Crystal & Case & Theory & Remark & Log10 of the backward rate constant in s⁻¹ (300 °C, per site at unit coverages) \\
\hline
the reaction CH3CH2OH* → CH3CHOH* + H* on Mo(110) precovered with 10.7 F per nm² & 1.12 nm² cell & harmonic transition-state theory on rev-vdW-DF2 & this method missed its lab check on clean surfaces' barriers; the layer rearranges into a higher form than its reference, and a lower one may exist; the layer has a lower arrangement that the search missed; the barrier may be too high, as the path starts above the reactants' lowest state & 4.6 \\
Ti(CH$_3$)Cl$_2$(a) → Ti(CH$_3$)Cl(a) + Cl(a) on the Si-terminated (111) face of TiSi$_2$, Strukturbericht C54 & - & harmonic transition-state theory on r2SCAN+rVV10//rev-vdW-DF2 & the same calculation in rev-vdW-DF2 missed its lab check on barriers & 10.0 \\